Simulation summary

CaYPt₄Sn₂ (P-6m2, #187) | DFT-r2SCAN | density of electronic states g(E) within roughly 0.4 eV on either side of the Fermi level 0.462 states/eV per atom
anti-CdI2-type dititanium monoxide, Al at the Ti position, 1 in 18 | DFT-r2SCAN | density of electronic states g(E) within roughly 0.4 eV on either side of the Fermi level 0.336 states/eV per atom
WMo₅Ir₄Pt₂ (Pmm2, #25), neutral vacant Mo site (site 3 of 5), 48-atom cell | DFT-PBEsol | density of electronic states g(E) within roughly 0.4 eV on either side of the Fermi level 0.714 states/eV per atom
Ba₂In₂AsP (Pmn2₁, #31) | rMS-RPBEl | density of electronic states g(E) within roughly 0.4 eV on either side of the Fermi level 0.192 states/eV per atom
Nb₂Rh₃Zn (P4/mmm, #123) | DFT-PBEsol | density of electronic states g(E) within roughly 0.4 eV on either side of the Fermi level 0.769 states/eV per atom
YRu₂Zn₂C (P4/mmm, #123) | DFT-HSE06 | density of electronic states g(E) within roughly 0.4 eV on either side of the Fermi level 0.343 states/eV per atom
Sc₃Ge₂ (R-3, #148) | DFT-HSE06 | density of electronic states g(E) within roughly 0.4 eV on either side of the Fermi level 0.457 states/eV per atom
RhPt2Cu5 (I4/mmm), neutral Cu-on-Pt antisite, 32-atom cell | DFT-HSE06 | density of electronic states g(E) within roughly 0.4 eV on either side of the Fermi level 0.527 states/eV per atom
Ti₂Si₂MoC₅ (R3m, #160), Ga at the Si position (site 2 of 2), 1 in 8 | HSE12s | density of electronic states g(E) within roughly 0.4 eV on either side of the Fermi level 0.231 states/eV per atom
Zr2TaWC4 (P2/m), neutral Zr vacancy (site 1 of 2), 32-atom cell | r2SCAN+SOC | density of electronic states g(E) within roughly 0.4 eV on either side of the Fermi level 0.269 states/eV per atom
fluorite-type cobalt disilicide (Fm-3m, #225), Mo at the Co position, 1 in 8 | mBEEF | density of electronic states g(E) within roughly 0.4 eV on either side of the Fermi level 0.266 states/eV per atom
W₂AgCuAl₈ (P312, #149) | DFT-PBEsol | density of electronic states g(E) within roughly 0.4 eV on either side of the Fermi level 0.496 states/eV per atom
Ba₂HfNbO₆ (Fm-3m, #225) | rMS-RPBEl | density of electronic states g(E) within roughly 0.4 eV on either side of the Fermi level 0.248 states/eV per atom
Ta3Sn (Pm-3n) | r2SCAN+rVV10 | density of electronic states g(E) within roughly 0.4 eV on either side of the Fermi level 0.925 states/eV per atom
BaMg₈Al₄ (I4/mmm, #139), Cd at the Mg position (10-fold site), 1 in 32 | DFT-PBEsol | density of electronic states g(E) within roughly 0.4 eV on either side of the Fermi level 0.398 states/eV per atom
Ti₁₀Ga₃As₃ (P-62m, #189) | DFT-HSE06 | density of electronic states g(E) within roughly 0.4 eV on either side of the Fermi level 0.440 states/eV per atom
BaMgGa (P4/nmm), Ag substituting for Mg, 1 in 8 | vdW-DF | density of electronic states g(E) within roughly 0.4 eV on either side of the Fermi level 0.735 states/eV per atom
La6Sn2NO (Fm-3m), Ga substituting for Sn, 1 in 8 | vdW-DF | density of electronic states g(E) within roughly 0.4 eV on either side of the Fermi level 0.761 states/eV per atom
Zr8ZnN4 (P-1), neutral N vacancy, 26-atom cell | MS-B86bl | density of electronic states g(E) within roughly 0.4 eV on either side of the Fermi level 0.658 states/eV per atom
Ta₄AlGe (I422, #97), neutral Ta-on-Ge antisite defect, 24-atom cell | DFT-PBEsol | density of electronic states g(E) within roughly 0.4 eV on either side of the Fermi level 0.711 states/eV per atom
Ni₃Sb (Pm-3n, #223), Bi at the Sb position, 1 in 8 | DFT-HSE06 | density of electronic states g(E) within roughly 0.4 eV on either side of the Fermi level 0.580 states/eV per atom
ScAg₃Al₂ (P6₃/mmc, #194), neutral C at an interstitial site, 36-atom cell | DFT-r2SCAN | density of electronic states g(E) within roughly 0.4 eV on either side of the Fermi level 0.356 states/eV per atom
ordered Mg₀.₆Zn₀.₄ (C2/m, #12), Cd at the Zn position, 1 in 12 | TM | density of electronic states g(E) within roughly 0.4 eV on either side of the Fermi level 0.309 states/eV per atom
ordered Sn₀.₅Ge₁.₅C (P3m1, #156), neutral vacant C site (next to 1 Ge and 3 Sn), 24-atom cell | v2-sregTM | density of electronic states g(E) within roughly 0.4 eV on either side of the Fermi level 0.228 states/eV per atom